Crystal & Symmetry & System & Functional & Remark & Result \\
\hline
tetragonal double perovskite Cs$_2$AgAuCl$_6$ & - & neutral vacant cesium site, Cs-rich growth conditions & r2SCAN+rVV10 & - & defect formation energy without geometry optimisation 5.30 eV \\
cubic SrPd$_3$O$_4$ & Pm-3n, no. 223 & neutral vacant oxygen site, O-rich growth conditions & DFT-r2SCAN & - & defect formation energy without geometry optimisation 3.71 eV; net moment change 0.0 Bohr magnetons \\
triclinic Gd$_2$Zn(SO$_4$)$_2$(TeO$_3$)$_2$ & P-1, no. 2 & neutral vacant oxygen site, Wyckoff position 2i (0.13, 0.77, 0.93), O-rich limit & DFT-r2SCAN & - & defect formation energy without geometry optimisation 3.27 eV; net moment change 0.0 Bohr magnetons \\
bixbyite yttrium(III) oxide & - & neutral vacant yttrium site, Wyckoff position 24d at (0.28, 0, 0.25), in the Y-rich limit & DFT-r2SCAN & - & defect formation energy without geometry optimisation 15.70 eV; net moment change 1 Bohr magnetons \\
tetragonal Cu$_4$TiS$_4$ & I-42m, no. 121 & neutral vacant copper site, 4e (0, 0, 0.26), Cu-rich environment & DFT-r2SCAN & - & defect formation energy without geometry optimisation 0.80 eV \\
tetragonal ScGeTaO$_6$ & P4$_2$nm, no. 102 & neutral vacant tantalum site, Ta-rich growth conditions & DFT-r2SCAN & - & defect formation energy without geometry optimisation 19.11 eV; net moment change 1 Bohr magnetons \\
tetragonal MgZrN$_2$ & I4$_1$/amd, no. 141 & neutral vacant zirconium site, Zr-rich growth conditions & DFT-r2SCAN & - & defect formation energy without geometry optimisation 13.70 eV \\
tetragonal Sc$_2$TiRh$_5$B$_2$ & P4/mbm, no. 127 & neutral vacant rhodium site, Rh-rich growth conditions, 2c site at fractional coordinates (0, 0.5, 0.5) & DFT-r2SCAN & - & defect formation energy without geometry optimisation 2.91 eV; net moment change 0.0 Bohr magnetons \\
tetragonal BaLa$_2$MnS$_5$ & I4/mcm, no. 140 & neutral vacant manganese site, Mn-rich growth conditions & DFT-r2SCAN & - & defect formation energy without geometry optimisation 4.27 eV; net moment change 5 Bohr magnetons \\
B8 Cu1 Dy2 O16 & P21/c, #14 & neutral O vacancy defect, site 4e at 0.23 0.09 0.35, O-rich & DFT-r2SCAN & - & defect formation energy without geometry optimisation 7.07 eV \\
cubic ordered Cd$_{0.125}$Zn$_{0.875}$Se & F-43m, no. 216 & neutral vacant selenium site, 16e (0.87, 0.87, 0.87), Se-rich environment & DFT-r2SCAN & - & defect formation energy without geometry optimisation 4.26 eV; net moment change 0.0 Bohr magnetons \\
tetragonal EuRh$_2$P$_2$ & I4/mmm, no. 139 & neutral vacant rhodium site, Rh-rich growth conditions & DFT-r2SCAN & - & defect formation energy without geometry optimisation 1.25 eV; net moment change 0.0 Bohr magnetons \\
hexagonal YAgSi & P-62m, no. 189 & neutral vacant yttrium site, Y-rich growth conditions & DFT-r2SCAN & - & defect formation energy without geometry optimisation 4.25 eV; net moment change 0.0 Bohr magnetons \\
orthorhombic SrMgSi & Pnma, no. 62 & neutral vacant silicon site, Si-rich growth conditions & DFT-r2SCAN & - & defect formation energy without geometry optimisation 2.66 eV; net moment change 1.8 Bohr magnetons \\
tetragonal ScZn$_2$Sn & P4/mmm, no. 123 & neutral vacant zinc site, Zn-rich growth conditions & DFT-r2SCAN & - & defect formation energy without geometry optimisation 0.87 eV; net moment change 0.0 Bohr magnetons \\
A15 Nb$_3$Ir & - & neutral vacant iridium site, Ir-rich growth conditions & DFT-r2SCAN & - & defect formation energy without geometry optimisation 5.50 eV; net moment change 0.0 Bohr magnetons \\
orthorhombic FeCo$_2$B & Pnma, no. 62 & neutral vacant cobalt site, Co-rich growth conditions & DFT-r2SCAN & - & defect formation energy without geometry optimisation 1.88 eV; net moment change -1.7 Bohr magnetons \\
orthorhombic CaPd$_2$Ag$_{10}$ & Fmmm, no. 69 & neutral vacant palladium site, Pd-rich growth conditions & DFT-r2SCAN & - & defect formation energy without geometry optimisation 1.33 eV; net moment change 0.0 Bohr magnetons \\
BaRuO4 & P21/c & neutral O vacancy, site 4e at 0.4 0.23 0.13, O-rich & DFT-r2SCAN & - & defect formation energy without geometry optimisation 2.95 eV; net moment change 0.0 Bohr magnetons \\
orthorhombic Ti$_3$VN$_4$ & Cmmm, no. 65 & neutral vacant nitrogen site, Wyckoff position 4h (0.25, 0, 0.5), in the N-rich limit & DFT-r2SCAN & - & defect formation energy without geometry optimisation 3.12 eV; net moment change 0.0 Bohr magnetons \\
tetragonal Li$_4$LaAg$_5$ & P4/mmm, no. 123 & neutral vacant silver site, Wyckoff position 2h (0.5, 0.5, 0.32), in the Ag-rich limit & DFT-r2SCAN & Another defect let the crystal relax to a form that is 5 meV per atom lower, so the crystal may be unstable, though in a metal so small a gain may come from the sampling of k-points & defect formation energy without geometry optimisation 0.77 eV; net moment change 0.0 Bohr magnetons \\
cubic AgZnCr$_4$Se$_8$ & F-43m, no. 216 & neutral vacant zinc site, Zn-rich growth conditions & DFT-r2SCAN & - & defect formation energy without geometry optimisation 2.59 eV; net moment change -1.4 Bohr magnetons \\
Gd3CuO6 & P-1 & neutral Gd vacancy, site 2i at 0.39 0.47 0.73, Gd-rich & DFT-r2SCAN & - & defect formation energy without geometry optimisation 14.23 eV; net moment change 6 Bohr magnetons \\
1T'-molybdenum(IV) telluride & - & neutral vacant molybdenum site, 2e (0.18, 0.25, 0.49), Mo-rich environment & r2SCAN+rVV10 & - & defect formation energy without geometry optimisation 3.06 eV; net moment change 0.0 Bohr magnetons \\